First-principles data

crystal, method, remark, result
gas-phase reaction SiF4(PMe3) → SiF4 + PMe3, r²SCAN-D4//PBE0-D3(BJ), not checked against measurements, bond-breaking enthalpy at 298 K 27.2 kJ/mol
gas-phase reaction NbCl4(SMe) → NbCl4 + SMe, ωB97M-V//PBE0-D3(BJ), not checked against measurements, bond-breaking enthalpy at 298 K 183.4 kJ/mol; ΔG_rxn at 298 K and 1 bar 131 kJ/mol; ΔG_rxn at 500 K and 1 bar 96 kJ/mol; ΔG_rxn at 700 K and 1 bar 62 kJ/mol
gas-phase reaction MgCp(NHtBu) → MgCp + NHtBu, r²SCAN-D4//PBE0-D3(BJ), not checked against measurements, bond-breaking enthalpy at 298 K 297.9 kJ/mol
gas-phase reaction SbF2 → SbF + F, ωB97M(2)//PBE0-D3(BJ), -, bond-breaking enthalpy at 298 K 440.0 kJ/mol